First-principles data

HISS predicts that Pt2Rh [I4/mmm] has a calculated energy gap of 0.00 eV.